Computed values

compound, space group, system, method, result
triclinic Y₂UZrN₅H(120) surface, "P1, triclinic", -, r2SCAN, surface energy per unit area 1.05 J/m2
tetragonal Cu₂SiO₃, "P4̄2m, tetragonal", -, HSE06, theoretical energy gap 3.32 eV
trigonal boron monoselenide(0001) surface, "P3̄m1, trigonal", -, "HSE06, as a correction to r2SCAN+rVV10", ionization energy (HSE06) 5.15 eV; HSE06 electron affinity of the most stable surface 2.66 eV
Ba2ThZrO6, P21/c, -, r2SCAN, magnetic moment 0.00 Bohr magnetons per atom
monoclinic Si₂S₃Cl₂(001) surface, "C2/m, monoclinic", -, r2SCAN+rVV10, ionization energy 6.81 eV
monoclinic Sr₂Hf₃N₅, "P2₁/m, monoclinic", -, r2SCAN, surface energy γ of the lowest-energy face in its most stable termination 0.89 J/m2
Pb6Nb5Se16, Cm, no spin, r2SCAN+rVV10, ΔEf -0.83 eV per atom
GeF2, Pnma, start: r²SCAN, G0W0 from r2SCAN, smallest direct energy gap from single-shot GW with r²SCAN orbitals and eigenvalues 7.24 eV; r2SCAN-based G0W0 direct–fundamental gap difference 0.27 eV
BiGeSbO6, P-31c, -, HSE06, theoretical energy gap 3.79 eV
Ag2CuPS4, I-42m, -, HSE06, ΔEf -0.28 eV per atom
Sc3MgCo4Si4, Pm, -, r2SCAN, cell volume per atom 14.3 Å3/atom
trigonal Ca₇BeMn₈Te₈O₄₈, "P3, trigonal", -, HSE06, cell volume per atom 12.4 Å3/atom
hexagonal germanium(IV) nitride, "P6₃/m, hexagonal", -, HSE06, theoretical minimum direct band gap 3.38 eV
cubic W₂Be₃Si(111) surface, "P4₃32, cubic", -, r2SCAN, surface energy per unit area 2.38 J/m2
triclinic Sb₃AsS₄Br₃Cl(201̄) surface, "P1, triclinic", -, r2SCAN+rVV10, surface energy per unit area 0.21 J/m2
orthorhombic CaMgS₂, "Pmmn, orthorhombic", -, r2SCAN, cell volume per atom 20.4 Å3/atom